Calculated properties

* one F atom replacing one O atom in amorphous In-Ga-Zn oxide (In:Ga:Zn atomic ratio 3:1:1): HSE06 hybrid DFT (remark: a learned potential made the glass; not checked against measurements; the sites that gave a value needn't be typical; some of the neutral vacancies are shallow in r2SCAN, and may ionise in a larger cell) standard deviation over sites of the Fermi level, counted upwards from the conduction band minimum, at which the ion takes two electrons and parts into a neutral O vacancy and a distant ion (charge +1) 0.31 eV